Calculated properties

Pb$_5$GeO$_8$ (P$\bar{1}$), in the unit cell of SnPb$_5$O$_8$ by r2SCAN+rVV10 → ⟨d$_{NN}$⟩ 2.050 angstrom, mean bond length between the Ge site and its 6 nearest neighbours 1.936 angstrom
Ta$_4$V$_6$PbSi (P$\bar{3}$m1), in the unit cell of Ta$_4$V$_6$GeSi by r2SCAN → ⟨d$_{NN}$⟩ 2.564 angstrom, mean bond length between the Pb site and its 12 nearest neighbours 2.782 angstrom
KPF$_6$ (potassium hexafluorophosphate) (R$\bar{3}$), strained +5.4% in shear between [0001] and [11$\bar{2}$0] by r2SCAN → ⟨d$_{NN}$⟩ 1.769 angstrom, shortest F–X distance (X in the first shell) 1.616 angstrom, longest F bond length in the first coordination shell 1.620 angstrom
LaAu$_2$Cd$_2$ (I4/mmm), in the unit cell of LaAu$_2$Zn$_2$ by r2SCAN → ⟨d$_{NN}$⟩ 2.756 angstrom, mean bond length between the Cd site and its 8 nearest neighbours 2.821 angstrom
RuN$_3$O$_3$I (P6$_3$mc), in the unit cell of RuN$_3$O$_3$Br by HSE06+D3 → ⟨d$_{NN}$⟩ 1.422 angstrom, I-site bond distance averaged over the first neighbor shell 2.663 angstrom
Al$_6$Te$_2$S (C2/m), in the unit cell of Sc$_6$Te$_2$S by PBEsol → ⟨d$_{NN}$⟩ 2.652 angstrom, Al-site bond distance averaged over the first neighbor shell 2.984 angstrom
Zr$_3$Au$_2$In (P4/mmm), uniaxially strained by +2% along [001], zero transverse strain by r2SCAN → ⟨d$_{NN}$⟩ 3.019 angstrom, shortest Au–X distance (X in the first shell) 2.990 angstrom, longest Au bond length in the first coordination shell 3.142 angstrom
PtCo$_4$Pd (P3m1), in the unit cell of FeCo$_4$Pd by PBEsol → ⟨d$_{NN}$⟩ 2.418 angstrom, mean bond length between the Pt site and its 12 nearest neighbours 2.616 angstrom
YSF (yttrium sulfofluoride) (P4/nmm), in the unit cell of NdSF by PBEsol → ⟨d$_{NN}$⟩ 2.605 angstrom, mean bond length between the Y site and its 4 nearest neighbours 2.488 angstrom
hcp elemental iron, strained +1.2% in shear between [11$\bar{2}$0] and [1$\bar{1}$00] by r2SCAN → ⟨d$_{NN}$⟩ 2.379 angstrom, shortest Fe–X distance (X in the first shell) 2.379 angstrom, longest Fe bond length in the first coordination shell 2.446 angstrom
Ba$_2$HfSe$_4$ (P2$_1$/m), strained +1.12% in shear between [100] and [010] by HSE06 → ⟨d$_{NN}$⟩ 2.712 angstrom, shortest Ba–X distance (X in the first shell) 3.282 angstrom, longest Ba bond length in the first coordination shell 3.866 angstrom
Cd$_2$Zn$_3$S$_4$Te (R3m), in the unit cell of Mg$_2$Zn$_3$S$_4$Te by r2SCAN → ⟨d$_{NN}$⟩ 2.387 angstrom, Cd-site bond distance averaged over the first neighbor shell 2.580 angstrom
FeCo4Sn5 (P4/mmm) by r2SCAN → ⟨d$_{NN}$⟩ 2.693 angstrom, lattice parameter along the a axis 3.128 angstrom, c-axis length 15.71 angstrom, mean bond length between the Sn site and its 8 nearest neighbours 2.713 angstrom
Zr3TaC2N2 (R-3m), +2% biaxial strain in the (0001) plane, other dimensions held by r2SCAN → ⟨d$_{NN}$⟩ 2.306 angstrom, shortest Zr–X distance (X in the first shell) 2.313 angstrom, longest Zr bond length in the first coordination shell 2.373 angstrom
PrAuO$_3$ (R$\bar{3}$c), in the unit cell of PrCuO$_3$ by PBEsol → ⟨d$_{NN}$⟩ 2.027 angstrom, mean bond length between the Au site and its 6 nearest neighbours 1.999 angstrom
Ta$_2$Sn$_2$S$_7$Se (P3m1), strained +1.5% in shear between [11$\bar{2}$0] and [1$\bar{1}$00] by r2SCAN+rVV10 → ⟨d$_{NN}$⟩ 2.520 angstrom, shortest Ta–X distance (X in the first shell) 2.485 angstrom, longest Ta bond length in the first coordination shell 2.615 angstrom
TaSn (I4/mmm), in the unit cell of VSn by r2SCAN → ⟨d$_{NN}$⟩ 2.681 angstrom, mean bond length between the Ta site and its 13 nearest neighbours 2.917 angstrom
AgCeCu$_2$ (P6$_3$/mmc), in the unit cell of MgCeCu$_2$ by PBEsol → ⟨d$_{NN}$⟩ 2.706 angstrom, mean bond length between the Ag site and its 6 nearest neighbours 2.737 angstrom
epsilon-diindium trisulfide, strained +1.8% in shear between [11$\bar{2}$0] and [1$\bar{1}$00] by HSE06 → ⟨d$_{NN}$⟩ 2.553 angstrom, shortest S–X distance (X in the first shell) 2.547 angstrom, longest S bond length in the first coordination shell 2.725 angstrom
C$_6$F$_4$Br$_2$ (P2$_1$/c), in the unit cell of C$_6$F$_4$I$_2$ by r2SCAN+D3(BJ) → ⟨d$_{NN}$⟩ 1.431 angstrom, Br-site bond distance averaged over the first neighbor shell 1.871 angstrom
Sn$_3$Cd$_3$Se$_5$Te (P4mm), in the unit cell of Sn$_3$Ge$_3$Se$_5$Te by r2SCAN → ⟨d$_{NN}$⟩ 2.853 angstrom, mean bond length between the Cd site and its 6 nearest neighbours 2.956 angstrom
Sc$_4$SiGeO$_{10}$ (I$\bar{4}$m2), strained +1.5% in shear between [110] and [001] by HSE06 → ⟨d$_{NN}$⟩ 1.843 angstrom, shortest Si–X distance (X in the first shell) 1.641 angstrom, longest Si bond length in the first coordination shell 1.644 angstrom
Ba2AuN (Cmcm), +2% biaxial strain in the (001) plane, other dimensions held by r2SCAN → ⟨d$_{NN}$⟩ 2.888 angstrom, shortest N–X distance (X in the first shell) 2.745 angstrom, longest N bond length in the first coordination shell 2.869 angstrom
RbNa$_2$VO$_4$ (I$\bar{4}$2m), in the unit cell of KNa$_2$VO$_4$ by HSE06 → ⟨d$_{NN}$⟩ 1.994 angstrom, mean bond length between the Rb site and its 8 nearest neighbours 2.958 angstrom